Calculated properties

Within r²SCAN on HSE06 geometries, Mg on Si's site next to interstitial H in 4H-SiC (P63mc) (4H polytype, charge +1, spin 1, on the quasi-cubic site of Si, about Cs symmetry, nucleus: Si with 4 C at 1.86 to 1.88 Å, 1.86 Å from the atom with the most spin, mean of 2 alike) is found to have a net unpaired spin inside the atomic Voronoi polyhedron of 0.003 electrons.
A carbon–fluorine defect pair (C<sub>Si</sub>–F<sub>i</sub>) in diamond cubic Si (Fd-3m) (charge 0, spin 1/2, about Cs symmetry, nucleus: Si with 1 F at 1.83 Å, 1 C at 1.95 Å and 2 Si at 2.38 to 2.39 Å, with the most spin) was studied in DFT-HSE06 (remark: this charge is never the stable one; probably depends on the cell's size), where its net unpaired spin inside the atomic Voronoi polyhedron equals 0.191 electrons, its s-orbital spin population in the atom's PAW sphere equals 0.015 electrons, its net p-electron spin within the atom's projector augmented-wave sphere equals 0.047 electrons and its d-orbital spin population in the atom's PAW sphere equals 0.008 electrons.
Substitutional boron on the hafnium site in monoclinic HfO<sub>2</sub> (P2<sub>1</sub>/c) (charge +1, spin 1, about C1 symmetry, nucleus: Hf with 7 O at 2.02 to 2.34 Å, 4.03 Å from the atom with the most spin) was studied in r²SCAN on HSE06 geometries (remark: a lower, rearranged state exists), where its net unpaired spin inside the atomic Voronoi polyhedron equals -0.014 electrons.
Within DD-PBE0 on HSE06 geometries, a fluorine–phosphorus defect pair (F<sub>O</sub>–P<sub>Si</sub>) in alpha-quartz SiO<sub>2</sub> (charge +1, spin 1/2, about C1 symmetry, nucleus: Si with 4 O at 1.59 to 1.68 Å, 2.97 Å from the atom with the most spin, mean of 2 alike) (remark: this charge is never the stable one) is found to have a net unpaired spin inside the atomic Voronoi polyhedron of 0.001 electrons.
Within DD-PBE0 on HSE06 geometries, a vacancy of Zr in HfZrO4 (Pc) (polar orthorhombic phase, Hf and Zr in alternate (001) planes, charge -3, spin 1/2, about C1 symmetry, nucleus: Hf with 7 O at 2.01 to 2.31 Å, 4.17 Å from the atom with the most spin) (remark: this charge is never the stable one) is found to have a net unpaired spin inside the atomic Voronoi polyhedron of 0.007 electrons.